crystal; space group; case; functional; remark; result; experiment
ordered Ga0.5Al0.5Bi (11-20); P3m1; 11.2 Å film; GGA-PBEsol; -; ionization potential 4.38 eV; -
rutile VO2; P4_2/mnm; neutral vanadium vacancy, 24-atom cell; GGA-PBE; -; "avg. 1NN radial relaxation around the defect (+ outward, − inward) 0.123 Å; largest displacement of a host atom 0.315 Å"; -
TaMn2 Laves phase (10-10); -; 12.3 Å film; r2SCAN meta-GGA; doubtful: it includes the strain energy of another functional's geometry; γ_surf 3.41 J/m²; -
Au; I4/mmm; under +1.6% of biaxial strain in the (001) plane; revPBE+D3(BJ); -; DOS near EF (about ±0.4 eV) 0.260 states/eV per atom; -
RuAl2; Fddd; neutral Al-on-Ru antisite, 24-atom cell; GGA-PBE; -; calculated HOMO-LUMO energy gap ΔEHL 0.000 eV; -
2H-GaS; -; neutral Ga vacancy, under +1% of biaxial strain in the (0001) plane, 32-atom cell, Ga-rich; vdW-DF2; doubtful: it includes the strain energy of another functional's geometry; defect formation energy 2.80 eV; -
GeBi2Te4; R-3m; 2D form, 1 layer; GGA-PBEsol; doubtful: it includes the strain energy of another functional's geometry; enthalpy of formation -0.15 eV/atom; -
Be4Te3Se; P-43m; -; PBE+D3(BJ)+SOC; -; average volume per atom 20.1 Å3/atom; -
GeTiO4; P-421m; Nb substituting for Ti, 1 in 4; GGA-PBE; -; ΔE_sub 1.39 eV; -
Hf3ZrO8; P-4m2; Ta substituting for Hf (site 1 of 2), 8.33% Ta; LAK; -; "net magnetic moment of the simulation cell (spin only) 1 μ_B; largest local magnetic moment (spin contribution) 0.725 μ_B"; -
HfNiGeSi; P21/m; (010) surface, 3.7 Å film; GGA-PBE; -; vacuum work function 4.44 eV; -
Th3B2C3; P2/m; (110) surface, 5.2 Å film; GGA-PBEsol; -; DOS near EF (about ±0.2 eV) 0.330 states/eV per atom; -
Cu2In2SSe3; C2; -; GGA-PBEsol; -; enthalpy of formation -0.40 eV/atom; -
InGaS3 (001); C2/m; 7.0 Å film; DFT-LDA; doubtful: a label or description may not fit the structure that was computed; ionization potential 5.63 eV; -
PtAs2; P-3m1; -; GGA-PBE; -; "unit-cell edge length a 3.638 Å; cell parameter along the c axis 4.972 Å; mass per unit volume 10.05 g/cc; average distance from each atom to its closest neighbor 2.549 Å; shortest interatomic distance d_min 2.549 Å"; PtAs2 (sperrylite, Pa-3): density = 10.6 g/cm³ (printed as specific gravity)
WMo2; C2/m; Pb atom occupying a Mo lattice site (next to 4 Mo and 4 W), 1 in 24; r2SCAN meta-GGA; -; DOS near EF (about ±0.4 eV) 0.525 states/eV per atom; -
Ga3Al2BAsSb5; Cm; -; RPBE; -; calculated band gap 0.25 eV; -
ScAl2N3; P-3m1; C atom occupying a N lattice site (next to 1 Al and 4 Sc), 1 in 18; GGA-PBE; -; largest local magnetic moment (spin contribution) 0.304 μ_B; -
Ge5SiC2; P3m1; Ga substituting for Ge (next to 3 Ge and 1 Si), 1 in 20; r2SCAN+rVV10; doubtful: it includes the strain energy of another functional's geometry; ΔE_sub -0.26 eV; -
In2GaAlO6; P-6m2; neutral Al interstitial, 30-atom cell, from the pure elements; DFT-LDA; doubtful; defect formation energy 2.25 eV; -
W; Im-3m; (111) surface, 10.0 Å film; GGA-PBEsol; -; "average distance from each atom to its closest neighbor 2.589 Å; extent of the slab's atomic coordinates along the surface normal 8.556 Å; shortest interatomic distance d_min 2.475 Å"; -
Ni2Ge; P6_3/mmc; Si atom occupying a Ge lattice site, 1 in 12; SevenNet-0 (machine-learned potential); -; ΔE_sub -0.69 eV; -
InGaSeTe; R3m; 2D form, 2 layers; PBE+D3; -; cleavage energy Ecl 0.31 J/m²; -
In3Ga3PAs5; Pmm2; neutral As vacancy (site 1 of 3), 24-atom cell; HSE06 hybrid DFT; -; "calculated largest energy gap near the Fermi level 0.315 eV; calculated HOMO-LUMO energy gap ΔEHL 0.000 eV"; -
MoSiC2; R3m; Al substituting for Si, 1 in 7; GGA-PBEsol; -; "unit-cell edge length a 3.124 Å; cell parameter along the c axis 16.48 Å; average bond length at the dopant site (4 nearest neighbors) 2.024 Å; volume change per atom 1.044 %"; -
beta-InSe; -; 2D form, 2 layers; revTPSS; -; ionization potential 5.75 eV; -
ordered PbSe0.5Te0.5; P4mm; neutral Se vacancy, 32-atom cell; r2SCAN meta-GGA; -; "avg. 1NN radial relaxation around the defect (+ outward, − inward) -0.047 Å; largest displacement of a host atom 0.543 Å"; -
NaAgO (110); F-43m; 7.9 Å film; GGA-PBEsol; -; γ_surf 0.18 J/m²; -
Ni4TiGeO8; F-43m; N substituting for O (next to 1 Ge), 3.12% N; r2SCAN+rVV10; not the ground state; "net magnetic moment of the simulation cell (spin only) 31 μ_B; largest local magnetic moment (spin contribution) 1.626 μ_B"; -
Be5ZnO6; P31m; -; GGA-PBE; -; "orientationally averaged electronic relative permittivity εr,∞ 3.332; directionally averaged long-wavelength refractive index 1.825; double refraction (ne − no) 0.022"; -
In4AlGaSb6; Pm; -; r2SCAN meta-GGA; -; alloy formation enthalpy from the Pm parent compounds In2GaSb3 and In2AlSb3 0.369 meV/atom; -
ordered W0.25Mo0.75S2; P-6m2; neutral native W interstitial, 48-atom cell; optB86b-vdW; doubtful: the moment doesn't fit the electron count, so bands are partly filled on this k-mesh; "net magnetic moment of the simulation cell (spin only) 1.503 μ_B; largest local magnetic moment (spin contribution) 1.241 μ_B"; -